According to MACE-MPA-0 (machine-learned potential), Ti3Ni2Cu (space group P-3m1) has a c<sub>44</sub> of 13.17 GPa, a ν<sub>H</sub> of 0.431, a polycrystalline longitudinal elastic wave velocity v<sub>l</sub> of 5.027 km s⁻¹, a polycrystalline transverse sound velocity of 1.745 km s⁻¹ and an elastic Debye temperature θ<sub>D</sub> of 244.8 K.
At the PET-OMAD-S (machine-learned potential) level, tetragonal Cu<sub>5</sub>Ru (space group P4/mmm) shows a c<sub>44</sub> of 88.90 GPa, a ν<sub>H</sub> of 0.359, a polycrystalline longitudinal elastic wave velocity v<sub>l</sub> of 4.991 km s⁻¹, a polycrystalline transverse sound velocity of 2.341 km s⁻¹ and an elastic Debye temperature θ<sub>D</sub> of 345.0 K.
According to PET-OMat-S (machine-learned potential), rhombohedral MnBa<sub>3</sub>O<sub>4</sub> (space group R-3c) has a c<sub>44</sub> of 30.85 GPa, a ν<sub>H</sub> of 0.310, a polycrystalline longitudinal elastic wave velocity v<sub>l</sub> of 4.316 km s⁻¹, a polycrystalline transverse sound velocity of 2.267 km s⁻¹ and an elastic Debye temperature θ<sub>D</sub> of 279.0 K.
At the MACE-MPA-0 (machine-learned potential) level, rhombohedral BiSr<sub>3</sub>O<sub>6</sub> (space group R-3) shows a c<sub>44</sub> of 30.10 GPa, a ν<sub>H</sub> of 0.283, a polycrystalline longitudinal elastic wave velocity v<sub>l</sub> of 4.584 km s⁻¹, a polycrystalline transverse sound velocity of 2.519 km s⁻¹ and an elastic Debye temperature θ<sub>D</sub> of 323.4 K.
At the GFN1-xTB (tight binding) level, ScTi3N4 (space group P63/mmc) shows a c<sub>44</sub> of 70.46 GPa, a ν<sub>H</sub> of 0.301, a polycrystalline longitudinal elastic wave velocity v<sub>l</sub> of 7.099 km s⁻¹, a polycrystalline transverse sound velocity of 3.790 km s⁻¹ and an elastic Debye temperature θ<sub>D</sub> of 591.4 K.
At the PET-OMat-S (machine-learned potential) level, Ir3Ni2Cu (space group P4mm) shows a c<sub>44</sub> of 138.8 GPa, a ν<sub>H</sub> of 0.295, a polycrystalline longitudinal elastic wave velocity v<sub>l</sub> of 4.832 km s⁻¹, a polycrystalline transverse sound velocity of 2.605 km s⁻¹ and an elastic Debye temperature θ<sub>D</sub> of 368.4 K.
According to SevenNet-0 (machine-learned potential), tetragonal Zn<sub>2</sub>CdMg<sub>2</sub>Se<sub>5</sub> (space group I-4m2) (cell parameters taken from Mg<sub>2</sub>CdZn<sub>2</sub>S<sub>5</sub>) has a c<sub>44</sub> of 16.80 GPa, a ν<sub>H</sub> of 0.441, a polycrystalline longitudinal elastic wave velocity v<sub>l</sub> of 4.590 km s⁻¹, a polycrystalline transverse sound velocity of 1.496 km s⁻¹ and an elastic Debye temperature θ<sub>D</sub> of 179.6 K.
According to PET-OMat-S (machine-learned potential), tetragonal GaIr<sub>2</sub>Fe<sub>4</sub>Si (space group P-4m2) has a c<sub>44</sub> of 106.5 GPa, a ν<sub>H</sub> of 0.331, a polycrystalline longitudinal elastic wave velocity v<sub>l</sub> of 4.907 km s⁻¹, a polycrystalline transverse sound velocity of 2.467 km s⁻¹ and an elastic Debye temperature θ<sub>D</sub> of 353.0 K.
At the PET-OMat-S (machine-learned potential) level, Ni8AgSn3 (space group P-6m2) shows a c<sub>44</sub> of 16.16 GPa, a ν<sub>H</sub> of 0.400, a polycrystalline longitudinal elastic wave velocity v<sub>l</sub> of 4.533 km s⁻¹, a polycrystalline transverse sound velocity of 1.848 km s⁻¹ and an elastic Debye temperature θ<sub>D</sub> of 259.9 K.
According to SevenNet-0 (machine-learned potential), trigonal SnAl<sub>2</sub>MgO<sub>6</sub> (space group P-3m1) has a c<sub>44</sub> of 21.92 GPa, a ν<sub>H</sub> of 0.217, a polycrystalline longitudinal elastic wave velocity v<sub>l</sub> of 5.336 km s⁻¹, a polycrystalline transverse sound velocity of 3.208 km s⁻¹ and an elastic Debye temperature θ<sub>D</sub> of 462.3 K.
According to PBEsol, tetragonal InCo<sub>6</sub>Ni (space group P4/mmm) has a c<sub>44</sub> of 105.8 GPa, a ν<sub>H</sub> of 0.337, a polycrystalline longitudinal elastic wave velocity v<sub>l</sub> of 5.563 km s⁻¹, a polycrystalline transverse sound velocity of 2.761 km s⁻¹ and an elastic Debye temperature θ<sub>D</sub> of 408.8 K.
At the SevenNet-0 (machine-learned potential) level, HfCuSi (space group P63/mmc) shows a c<sub>44</sub> of 53.39 GPa, a ν<sub>H</sub> of 0.350, a polycrystalline longitudinal elastic wave velocity v<sub>l</sub> of 4.507 km s⁻¹, a polycrystalline transverse sound velocity of 2.163 km s⁻¹ and an elastic Debye temperature θ<sub>D</sub> of 290.4 K.
At the SevenNet-0 (machine-learned potential) level, tetragonal Co<sub>3</sub>NbV<sub>2</sub> (space group P4/mmm) (remark: doubtful: it relaxed to a cell whose proportions differ from the given one's by over 8%) shows a c<sub>44</sub> of 59.84 GPa, a ν<sub>H</sub> of 0.426, a polycrystalline longitudinal elastic wave velocity v<sub>l</sub> of 4.950 km s⁻¹, a polycrystalline transverse sound velocity of 1.774 km s⁻¹ and an elastic Debye temperature θ<sub>D</sub> of 258.4 K.
At the PET-OMat-S (machine-learned potential) level, trigonal Cu<sub>3</sub>Al<sub>4</sub>Co (space group P3m1) shows a c<sub>44</sub> of 41.55 GPa, a ν<sub>H</sub> of 0.330, a polycrystalline longitudinal elastic wave velocity v<sub>l</sub> of 5.604 km s⁻¹, a polycrystalline transverse sound velocity of 2.821 km s⁻¹ and an elastic Debye temperature θ<sub>D</sub> of 396.3 K.
According to PBEsol, rhombohedral VRb<sub>3</sub>SeTe<sub>3</sub> (space group R3m) has a c<sub>44</sub> of 5.21 GPa.
At the PET-OMat-S (machine-learned potential) level, tetragonal IrNiBaSi<sub>2</sub> (space group I-4m2) shows a c<sub>44</sub> of 48.52 GPa, a ν<sub>H</sub> of 0.242, a polycrystalline longitudinal elastic wave velocity v<sub>l</sub> of 3.797 km s⁻¹, a polycrystalline transverse sound velocity of 2.214 km s⁻¹ and an elastic Debye temperature θ<sub>D</sub> of 268.0 K.
At the PET-OMat-S (machine-learned potential) level, AlB2-type WB<sub>2</sub> (space group P6/mmm) shows a c<sub>44</sub> of 107.8 GPa, a ν<sub>H</sub> of 0.314, a polycrystalline longitudinal elastic wave velocity v<sub>l</sub> of 5.710 km s⁻¹, a polycrystalline transverse sound velocity of 2.974 km s⁻¹ and an elastic Debye temperature θ<sub>D</sub> of 477.8 K.
At the PET-OMat-S (machine-learned potential) level, rhombohedral V<sub>2</sub>Ti<sub>2</sub>C<sub>3</sub> (space group R-3m) (remark: doubtful: the cell is unstable against strain in DFT) shows a c<sub>44</sub> of 37.13 GPa, a ν<sub>H</sub> of 0.337, a polycrystalline longitudinal elastic wave velocity v<sub>l</sub> of 7.478 km s⁻¹, a polycrystalline transverse sound velocity of 3.706 km s⁻¹ and an elastic Debye temperature θ<sub>D</sub> of 561.6 K.
At the PET-OMat-S (machine-learned potential) level, hexagonal SnTa<sub>4</sub>C<sub>2</sub>As (space group P-6m2) shows a c<sub>44</sub> of 107.7 GPa, a ν<sub>H</sub> of 0.270, a polycrystalline longitudinal elastic wave velocity v<sub>l</sub> of 4.925 km s⁻¹, a polycrystalline transverse sound velocity of 2.767 km s⁻¹ and an elastic Debye temperature θ<sub>D</sub> of 370.4 K.
At the SevenNet-0 (machine-learned potential) level, rhombohedral Al<sub>3</sub>RhW<sub>2</sub> (space group R-3m) shows a c<sub>44</sub> of 75.95 GPa, a ν<sub>H</sub> of 0.332, a polycrystalline longitudinal elastic wave velocity v<sub>l</sub> of 5.395 km s⁻¹, a polycrystalline transverse sound velocity of 2.704 km s⁻¹ and an elastic Debye temperature θ<sub>D</sub> of 369.8 K.
According to PBEsol, tetragonal Zn<sub>4</sub>Pt<sub>5</sub>Co (space group P4/mmm) has a c<sub>44</sub> of 95.18 GPa, a ν<sub>H</sub> of 0.332, a polycrystalline longitudinal elastic wave velocity v<sub>l</sub> of 4.518 km s⁻¹, a polycrystalline transverse sound velocity of 2.268 km s⁻¹ and an elastic Debye temperature θ<sub>D</sub> of 315.9 K.
At the PET-OMat-S (machine-learned potential) level, trigonal AlNiRh (space group P3m1) shows a c<sub>44</sub> of 71.53 GPa, a ν<sub>H</sub> of 0.296, a polycrystalline longitudinal elastic wave velocity v<sub>l</sub> of 5.873 km s⁻¹, a polycrystalline transverse sound velocity of 3.159 km s⁻¹ and an elastic Debye temperature θ<sub>D</sub> of 442.5 K.
According to PET-MAD-S 1.6 (machine-learned potential), trigonal TcAg<sub>2</sub>F<sub>6</sub> (space group P-3m1) has a c<sub>44</sub> of 1.57 GPa and a ν<sub>H</sub> of 0.454.
According to PET-MAD-S 1.6 (machine-learned potential), HfTiGe (space group P-62m) has a c<sub>44</sub> of 87.34 GPa, a ν<sub>H</sub> of 0.261, a polycrystalline longitudinal elastic wave velocity v<sub>l</sub> of 4.747 km s⁻¹, a polycrystalline transverse sound velocity of 2.700 km s⁻¹ and an elastic Debye temperature θ<sub>D</sub> of 342.8 K.